formula; system; method; breaking Rh-O bond distance at the TS [angstrom]; absolute value of the transition-state imaginary frequency, frozen slab [cm-1]; net QTAIM charge on the adsorbate in the transition state [e]; zero-point energy contribution to the forward activation barrier [eV]
reaction Rh(CH3C(O)CHC(CH2)O)(acac)2* → Rh(acac)2* + CH3C(O)CHC(CH2)O* on Rh(211); acac: acetylacetonate; rev-vdW-DF2; 2.71; 62; -1.00; -0.10